DFT results

crystal & space group & system & method & remark & result & experiment \\
\hline
NbReSi & #189 & Ge dopant on a Si site (6-fold site), 16.7% Ge substitution & r²SCAN & - & cell parameter a 6.795 Å; lattice parameter c 3.392 Å; ⟨d⟩ from the doped site to its 6 NNs 2.505 Å; relative change in volume per atom 1.409 % & - \\
BiInSe$_3$ & #160 & - & PBE+D3(BJ) & - & formation energy per atom -0.4 eV/atom & - \\
Ga$_3$AlO$_6$ & #146 & Cd dopant on a Ga site (site 2 of 3), 1-in-12 replacement & GGA-PBEsol & - & substitution energy 4.4 eV & - \\
HfZrSi$_2$O$_8$ & #119 & - & HSE06 & - & calculated electronic band gap 6.5 eV & - \\
Al$_5$AsSb$_4$ & #160 & (11$\bar{2}$0) surface plane, slab thickness = 4.3 Å & GGA-PBE & - & electron affinity (EA) 3.8 eV & - \\
HfZr$_3$ & #187 & - & GGA-PBEsol & - & compression modulus 102 GPa & - \\
CuBiTeSe & #26 & (010) surface plane, slab thickness = 4.4 Å & PW91 & - & VBM depth below vacuum 4.6 eV & - \\
Bi2O2Te & I4/mmm & - & PBEsol+D3(BJ) & - & electronic DOS in a window of about ±0.2 eV centered on the Fermi energy 0.042 states/eV per atom & - \\
W4Mo3 & I4/mmm & (110) surface, 11.1 Å film & r²SCAN & doubtful & electronic DOS in a window of about ±0.2 eV centered on the Fermi energy 0.734 states/eV per atom & - \\
AlGaHfMoO8 & Cm & - & SCAN & doubtful: it includes the strain energy of another functional's geometry & energy of mixing ΔE$_{mix}$ (reference states: Ga$_2$HfMoO$_8$ and Al$_2$HfMoO$_8$, both in space group Cm) 2.374 meV atom⁻¹ & - \\
ZrAsBr & #156 & two-dimensional crystal, 1L & GGA-PBEsol & doubtful: it includes the strain energy of another functional's geometry & formation energy per atom -1.0 eV/atom & - \\
BiSbSeTe$_2$ & #12 & - & PBE+D3(BJ) & - & atomic volume 31 A^3/atom & - \\
Ga$_4$Al$_4$SiGe$_3$O$_{20}$ & #1 & - & MACE-MPA-0 (machine-learned potential) & - & atomic volume 12 A^3/atom & - \\
Co$_2$AlPb$_2$ & #164 & (10$\bar{1}$0) surface plane, slab thickness = 3.5 Å & LDA & - & electronic DOS in a window of about ±0.2 eV centered on the Fermi energy 1.361 states/eV per atom & - \\
zinc-blende silicon carbide & - & neutral C vacancy, 54 atoms/cell & GGA-PBE & - & average displacement of first-nearest-neighbor atoms away from the defect site 0.018 Å; maximum displacement of a host atom from its unrelaxed position 0.018 Å & - \\
TaTi$_3$Zn$_2$Si$_2$ & #42 & - & GGA-PBEsol & - & volumetric mass density 7.268 g/cm3; mean nearest-neighbor separation 2.717 Å; cell parameter a 5.502 Å; b-axis lattice constant 7.731 Å; lattice parameter c 10.99 Å; average distance between Ti and its 12 nearest neighbours 2.742 Å & - \\
YAuO2 & P63/mmc & under -1.5% of biaxial strain in the (0001) plane & RPBE & - & calculated widest band gap in the vicinity of the Fermi level 2.696 eV; calculated energy gap between occupied and unoccupied states 2.696 eV & - \\
GaAlAs$_2$ & #156 & (11$\bar{2}$0) surface plane, slab thickness = 4.0 Å & HSE06@PBE & - & VBM depth below vacuum 6.0 eV & - \\
PbSiGe$_2$ & #160 & - & RPBE & - & calculated electronic band gap 0.0 eV & - \\
rock-salt sodium chloride & #225 & (001) surface plane, slab thickness = 14.0 Å & MS2 & - & electron affinity (EA) 1.2 eV & NaCl (Fm-3m): electron affinity 0.5 eV \\
Cd$_2$SeTe & #115 & Sb dopant on a Se site, 12.5% Sb substitution & PBE0 & doubtful: the k-mesh, or the interpolation on it, may be too coarse & calculated widest band gap in the vicinity of the Fermi level 1.155 eV; calculated energy gap between occupied and unoccupied states 1.155 eV; M$_{tot}$ per cell 1 Bohr magnetons; largest local magnetic moment (spin contribution) 0.242 Bohr magnetons & - \\
ZrSn2S6 & C2/m & - & GLLB-SC & - & electron effective mass m* 0.82 m₀ & - \\
PdSeS & Pca21 & (100) surface, 11.4 Å film & GGA-PBEsol & - & surface formation energy 0.8 J/m² & - \\
galena (PbS) & Fm-3m & (110) surface, 8.5 Å film & GGA-PBE & - & VBM depth below vacuum 4.7 eV & PbS (Fm-3m): ionisation energy 5 eV (photoemission threshold) \\